Within SevenNet-l3i5 (machine-learned potential), monoclinic AgNCO (Pm) (remark: doubtful: it includes the strain energy of another functional's geometry) is found to have a total-energy difference E − E(ordered Cmcm) of 64.25 meV atom⁻¹.
Within DFT-HSE06, Ba3ScAlO6 (I4mm) is found to have a total-energy difference E − E(ordered Cmcm) of 44.84 meV atom⁻¹.